DFT results

Task: estimate the r2SCAN result for orthorhombic CoNi3B2 (Fmm2) ((001)-plane biaxial strain: +1.5%).
Answer: DOS near EF (about ±0.2 eV) 0.592 states/eV per atom, spin polarization near the Fermi level -18.51 % and maximum spin magnetic moment on a single atom 1.414 μ_B

Task: estimate the LDA result for cubic NbCo (Pm-3m) (+1% [111] uniaxial strain).
Answer: magnetization M 0.00 μB per atom

Task: estimate the PBE result for orthorhombic GaAl3PSbAs2 (Amm2).
Answer: lattice constant a 4.099 Å, b-axis lattice constant 8.211 Å, c 11.58 Å, mass per unit volume 3.864 g/cm³, average nearest-neighbor distance 2.465 Å and distance from aluminum to the closest atom in its first coordination shell 2.422 Å

Task: estimate the PBE result for ScMnCo (Imma) (remark: not the ground state).
Answer: DOS near EF (about ±0.2 eV) 0.915 states/eV per atom, spin polarization near the Fermi level 5.33 % and maximum spin magnetic moment on a single atom 0.908 μ_B

Task: estimate the r2SCAN+SOC result for orthorhombic ordered In0.5Ga0.5Te (I222).
Answer: mean atomic volume 31.1 Å^3/atom

Q: What does PBEsol give for orthorhombic Al2SiO5 (Pnnm) (+4.5% [001] uniaxial strain) (remark: doubtful)?
A: The harmonic mean of the directional hole effective masses is 3.140 m_0.

Q: What does PBEsol give for hexagonal Y2MnCoO6 (P-6m2) (remark: not the ground state)?
A: The lattice constant a is 3.507 Å, the c is 11.28 Å, the mass per unit volume is 5.362 g/cm³, the average nearest-neighbor distance is 1.955 Å, the distance from oxygen to the closest atom in its first coordination shell is 1.836 Å and the d_max from O to its first coordination shell is 2.025 Å.

Task: estimate the PBEsol result for C15 ZrMo2 (Fd-3m).
Answer: DOS near EF (about ±0.2 eV) 0.565 states/eV per atom